First-principles data

formula; symmetry; system; method; remark; result
Pb3SnS4; C2/m; -0.75% biaxial strain in the (001) plane; SevenNet-l3i5 (machine-learned potential); without LO-TO splitting; highest zone-center phonon frequency 236 cm⁻¹
Ca1 Cl2 N2; C2/m, #12; +1.6% isotropic strain within the (001) plane; rVV10; -; "energy relative to the unstrained cell 1.321 meV/atom; mean in-plane stress, positive in tension 0.522 GPa"